Within optB88-vdW, a (10-10) slab of PtAl4Si (R-3m) (3.7 Å film) is found to have a calculated bandgap of 0.00 eV.